First-principles data

DFT-r2SCAN predicts that a 2D sheet of MoReSe₄ (-1.6% in-plane uniaxial strain perpendicular to the shortest lattice vector) has an electron work function of 4.41 eV. DFT-PBEsol predicts that a 2D sheet of ZrPbPBr has an electron work function of 4.25 eV. DFT-PBE predicts that a 2D sheet of ZrTi₃Te₄P₂ (under an in-plane biaxial strain of +4.5%) has an electron work function of 5.15 eV. DFT-PBEsol gives a 2D sheet of Hf₂TaS₂Se₄ an electron work function of 5.05 eV. DFT-r2SCAN predicts that a 2D sheet of TiSnTaSe₆ (at the lattice parameters of TiSnTaS₆) has an electron work function of 5.08 eV. WC predicts that a 2D sheet of ZrTe₂ has an electron work function of 4.88 eV. DFT-PBE predicts that a 2D sheet of GeGa₂Te₄ has an electron work function of 4.88 eV. rSCAN gives a 2D sheet of NbWMo₂S₅Se₃ (remark: doubtful) an electron work function of 5.81 eV. DFT-PBE gives a 2D sheet of TaWS₄ an electron work function of 5.82 eV. DFT (LDA) gives a sheet of HfSeTe (on the lattice of WSeTe) (remark: doubtful) an electron work function of 4.59 eV. DFT-r2SCAN predicts that a 2D sheet of Zr₂VWSe₈ (remark: not the ground state) has an electron work function of 5.35 eV. revPBE gives a 2D sheet of NiSBr (uniaxial strain ε_xx = +1.5%, x ∥ shortest lattice vector) an electron work function of 5.35 eV. SCAN gives a 2D sheet of HgSiCSe (under an in-plane biaxial strain of +3%) (remark: doubtful) an electron work function of 4.36 eV. DFT-PBE predicts that a sheet of HfSnS2Se2 (+2% uniaxial strain in its plane, at right angles to a shortest lattice vector) (remark: doubtful) has an electron work function of 6.15 eV. DFT-PBEsol gives a sheet of Ta4SeTe (+0.75% uniaxial strain in its plane, at right angles to a shortest lattice vector) an electron work function of 3.89 eV. revPBE predicts that a sheet of ZrSnTe4 (-1% biaxial strain in its plane) has an electron work function of 5.11 eV. DFT-PBE predicts that a 2D sheet of Pd₅AlI₂ (-1.5% in-plane uniaxial strain perpendicular to the shortest lattice vector) has an electron work function of 4.31 eV. DFT-PBE predicts that a 2D sheet of TaInPCl has an electron work function of 4.19 eV. DFT-PBE predicts that a 2D sheet of SrZrTe₆ (under an in-plane biaxial strain of +2.4%) (remark: doubtful) has an electron work function of 3.90 eV. DFT-PBEsol predicts that a 2D sheet of YVS₆ (under an in-plane biaxial strain of +1.2%) (remark: doubtful) has an electron work function of 5.82 eV. DFT-r2SCAN gives a 2D sheet of WReS₄ (uniaxial strain ε_xx = +1%, x ∥ shortest lattice vector) an electron work function of 4.16 eV. PBE+U gives a sheet of FeCrO4 (+3% uniaxial strain in its plane, at right angles to a shortest lattice vector, other dimensions held) (remark: doubtful) an electron work function of 7.55 eV. MS2 gives a 2D sheet of Cl an electron work function of 6.32 eV. DFT-PBEsol predicts that a sheet of WNbS2Te2 (remark: doubtful) has an electron work function of 4.85 eV.